Simulation summary

formula & space group & system & theory & result \\
\hline
FeB-type titanium monosilicide & - & Si-site Mg, 12.5% Mg & optB86b-vdW & DOS near EF (about ±0.4 eV) 0.565 states/eV per atom \\
Mg3Pt12Ge & P4/mmm & neutral Ge-on-Pt antisite (site 2 of 5), 32-atom cell & HISS & DOS near EF (about ±0.4 eV) 0.445 states/eV per atom \\
Fe2Rh8Zn2Sn3Pb & I4/mmm & - & HSE06 & DOS near EF (about ±0.4 eV) 0.300 states/eV per atom; spin polarisation of the electronic states near the Fermi level -32.21 %; maximum site-projected spin moment 3.648 μ_B \\
YCu2Zn & Pnma & - & r2SCAN+D3(BJ) & DOS near EF (about ±0.4 eV) 0.489 states/eV per atom \\
Ti5Al2N3 & R-3m & neutral Ti interstitial, 40-atom cell & PBEsol & DOS near EF (about ±0.4 eV) 0.497 states/eV per atom \\
Pd5Au2Ag & Pbam & neutral Au vacancy, 32-atom cell & HSE06 & DOS near EF (about ±0.4 eV) 0.596 states/eV per atom \\
ZrPd7As2 & I4/mmm & Zr-site W, 1 in 5 & OFR2 & DOS near EF (about ±0.4 eV) 0.514 states/eV per atom \\
ZrTe2 (zirconium(IV) telluride) & C2/m & - & LDA & DOS near EF (about ±0.4 eV) 0.330 states/eV per atom \\
Na5Li3 & Im-3m & Na-site Mg (next to 8 Na), 1 in 20 & PBEsol & DOS near EF (about ±0.4 eV) 0.501 states/eV per atom \\
FeIr5 & P4/mmm & Fe-site Al, 1 in 8 & r2SCAN & DOS near EF (about ±0.4 eV) 0.829 states/eV per atom; spin polarisation of the electronic states near the Fermi level -0.25 %; net spin magnetization integrated over the cell 3.673 μ_B; maximum site-projected spin moment 3.073 μ_B \\
CaCu6Al6 & C2/m & neutral Al vacancy (site 2 of 3), 26-atom cell & r2SCAN+D3(BJ)-ATM & DOS near EF (about ±0.4 eV) 0.324 states/eV per atom \\
MgPd5Te & P4/mmm & Te-site I, 1 in 4 & r2SCAN+SOC & DOS near EF (about ±0.4 eV) 0.325 states/eV per atom \\